| compound | space group | theory | result |
|---|---|---|---|
| triclinic C9H20LiN3O2S | P-1, #2 | r2SCAN+rVV10 | energy above hull (E_hull) 196 meV/atom; E_coh 4.16 eV per atom; ρ 1.25 g/cm³ |
| tetragonal FeNiV2 | P4/mmm, #123 | r2SCAN meta-GGA | average volume of vanadium atoms by Bader partitioning 10.5 Å^3; average volume of iron atoms by Bader partitioning 14.3 Å^3; average volume of nickel atoms by Bader partitioning 14.6 Å^3 |
| TbIrSi | Pnma | r2SCAN meta-GGA | principal component of the electric field gradient at the silicon site 1.86 ×10²¹ V/m²; asymmetry parameter of the electric field gradient at Si 0.16 |
| orthorhombic P3Ru5Sc2 | Cmc21, #36 | r2SCAN meta-GGA | formation energy from the elements -0.88 eV per atom |
| KCePo2 | R-3m | r2SCAN+rVV10 | effective mass of electrons in the (001) plane 13 m0 |
| MgZr6Bi2 | P-62m | r2SCAN meta-GGA | DOS at E_F 0.60 per eV per atom |
| orthorhombic Ge7Sc3 | Cmmm, #65 | r2SCAN meta-GGA | nearest-neighbour Ge–Ge distance 2.54 Å; shortest Sc–Ge bond length 2.74 Å |
| monoclinic Mo4Nb | C2/m, #12 | r2SCAN meta-GGA | formation energy from the elements -0.06 eV per atom |